## bare Ru(0001), reaction Hf(MeCp)2Me2 → C14H19Hf* + H* (by C-H scission; Hf(MeCp)2Me2 = dimethylbis(methylcyclopentadienyl)hafnium) at a full inhibitor layer of aniline (bound by aniline → C6H6N* + ½ H2; 1.9 per nm²), 1.57 nm² cell
r2SCAN+rVV10 results
d(C–H) of the reacting pair at the TS: 1.48 Å
d(H–Ru) of the reacting pair at the TS: 1.65 Å
d(C–Ru) of the reacting pair at the TS: 2.11 Å